| Formula | Space group | Theory | Result |
|---|---|---|---|
| C2FeLi2O6 | P21/c, monoclinic | DFT (r2SCAN) | total magnetic moment per atom 0.00 μB/atom |
| Rb3MnCo2F9 | P63/mmc | DFT (r2SCAN) | total magnetic moment per atom 0.73 μB/atom |
| C4Si3Ti | P3m1, trigonal | PET-OMAD-S (machine-learned potential) | elastic constant C44 70.11 GPa; νH 0.262; isotropic aggregate VP 10.02 km s⁻¹; shear sound speed (polycrystalline) 5.689 km s⁻¹; Debye temperature from elastic constants 847.1 K |
| ZrRu6Si6 | P6/mmm | DFT (r2SCAN) | V/N 14.4 Å³ per atom |